NaNbSe₃ (No. 148)
functional: r2SCAN meta-GGA
remark: doubtful
mean high-frequency relative permittivity: 9.495
n_∞ (orientational average): 3.082

Al₄AsNP₂ (No. 160)
functional: PET-OMat-S (machine-learned potential)
remark: without LO-TO splitting
top zone-centre optical mode: 667 cm^-1

HfMoPdZr (No. 99)
functional: DFT (PBEsol)
remark: without LO-TO splitting
top zone-centre optical mode: 219 cm^-1

CHfN₂Ti₂ (No. 44)
functional: HSE06 hybrid DFT
atomic volume: 10 Å3/atom

CdHg2BeS4 (Cm)
functional: r2SCAN meta-GGA
m_e*: 0.15 m_0

BeBi₄CdSn₂ (No. 82)
functional: r2SCAN meta-GGA
remark: without LO-TO splitting
top zone-centre optical mode: 408 cm^-1

HgSe₂Te₂Zn₃ (No. 160), +2% uniaxial strain along [1-100]
functional: MACE-MPA-0 (machine-learned potential)
lowest zone-center optical phonon frequency (negative if imaginary): 25.00 cm^-1

Sr2CaSnTe4 (P2/m)
functional: WC
hole effective mass m_h* harmonically averaged over directions: 0.847 m_0

K2NaLiSSe (Pmm2), -0.5% biaxial strain in the (100) plane
functional: vdW-DF-C09
calculated minimum direct band gap: 2.619 eV

Al₄GaP₃Se₃ (No. 25)
functional: r2SCAN meta-GGA
remark: without LO-TO splitting
top zone-centre optical mode: 458 cm^-1

Cs₂Mg₂S₄Sr (No. 12)
functional: HSE06 hybrid DFT
calculated band-gap energy: 3.7 eV

Ag₂Ga₂SeTe₃ (No. 5)
functional: MACE-MPA-0 (machine-learned potential)
atomic volume: 30 Å3/atom